Simulation summary

Task: estimate the HSE06-D3(BJ)//r²SCAN+rVV10 result for the reaction Cu* + 2 Cl* + H(Me2amd)(g) → Cu vacancy + CuCl(Me2amd)(g) + HCl(g) (Me2amd = N,N'-dimethylacetamidinate) at a top Cu atom (originally bonded to 4 Cl) on CuCl2 (001) surface (lateral cell area of 1.67 nm²) (remark: r2SCAN+rVV10 missed its lab check on which materials etch; a lower magnetic state may exist; its electronic state is in doubt).
Answer: overall reaction energy, normalised to the number of atoms removed 3.65 eV